DFT results

With HSE12s, we obtain for In₅Zn [Pmma] a density of states within about 0.4 eV of the Fermi level of 0.386 states/eV per atom.
With r²SCAN, we obtain for In₃MnNi₂ [P4/mmm] (pressure: 1.5 GPa) a density of states within about 0.4 eV of the Fermi level of 0.473 states/eV per atom and a largest spin moment on one atom of 3.766 μB.
Calculations on CoIr₉Ru₂ [P4/mmm] (pressure: 4.5 GPa) with GGA-PBEsol yield a density of states within about 0.4 eV of the Fermi level of 0.971 states/eV per atom, a spin polarisation near the Fermi level of -0.44 % and a largest spin moment on one atom of 0.497 μB.
Calculations on GePt₃ [I4/mcm] (pressure: 9 GPa) with DFT-LDA (remark: doubtful: the average over energy may be far from the value at the Fermi level itself, and can even change the other way) yield a density of states within about 0.4 eV of the Fermi level of 0.345 states/eV per atom.
With vdW-DF2, we obtain for SrCuMnGe2 [F222] (I-4m2 order) a density of states within about 0.4 eV of the Fermi level of 0.562 states/eV per atom, a spin polarisation near the Fermi level of -4.95 % and a largest spin moment on one atom of 2.928 μB.
With DFT-LDA, we obtain for Ag₃Mn₃Te₈V [R-3m] a density of states within about 0.4 eV of the Fermi level of 0.686 states/eV per atom, a spin polarisation near the Fermi level of 7.31 % and a largest spin moment on one atom of 3.359 μB.
Calculations on FeGePb [Ima2] with rSCAN yield a density of states within about 0.4 eV of the Fermi level of 0.627 states/eV per atom, a spin polarisation near the Fermi level of -34.20 % and a largest spin moment on one atom of 2.792 μB.
With r²SCAN, we obtain for Ge₄HfPt₄Zr₂ [Immm] a density of states within about 0.4 eV of the Fermi level of 0.309 states/eV per atom, a shear modulus (Hill average) of 70.61 GPa, a Young's modulus (Hill average) of 187.4 GPa, a Poisson's ratio (Hill average) of 0.327, a longitudinal speed of sound in a polycrystal of 4.672 km/s and a transverse speed of sound in a polycrystal of 2.367 km/s.
With r²SCAN, we obtain for Al₃MoRu₄ [Cmmm] (Cmmm ordered phase, 33% dissimilar pairs) a density of states within about 0.4 eV of the Fermi level of 0.379 states/eV per atom and an energy relative to the I4/mmm order of 14.76 meV/atom.
Calculations on C₃Fe₆N₂ [R-3m] (at the lattice parameters of Al₆C₃N₂) with vdW-DF-cx yield a density of states within about 0.4 eV of the Fermi level of 1.125 states/eV per atom, a spin polarisation near the Fermi level of -32.79 % and a largest spin moment on one atom of 2.109 μB.
Calculations on C₂SiV [P3m1] (under uniaxial strain of +1% in the [11-20] direction) with r²SCAN+D3(BJ)-ATM yield a density of states within about 0.4 eV of the Fermi level of 0.360 states/eV per atom.
Calculations on Ga₆MnNi₅ [Immm] with HSE (remark: not the ground state) yield a density of states within about 0.4 eV of the Fermi level of 0.312 states/eV per atom, a spin polarisation near the Fermi level of -20.03 % and a largest spin moment on one atom of 3.650 μB.